| Crystal | Space group | Theory | Magnetization M [μ_B/atom] |
|---|---|---|---|
| Y₂PdMn₃In₄ | P4̄m2 | HSE12 | 1.29 |